DFT results

A neutral bromine vacancy (V_Br) in a sheet of BaBrI (supercell of 36 atoms) was studied in PBEsol (remark: doubtful), where its valence band maximum below the vacuum level equals 3.81 eV.
the Sn(0001) surface (space group P63/mmc) (H-terminated 7.7 Å slab) was studied in RPBE, where its valence band maximum below the vacuum level equals 4.54 eV.
The (11-20) surface of B2NP (space group R3m) (8.7 Å film) was studied in PBE, where its valence band maximum below the vacuum level equals 4.85 eV.
The (010) surface of Y2ScInN4 (space group C2/m) (6.7 Å film) was studied in PBE, where its valence band maximum below the vacuum level equals 3.36 eV.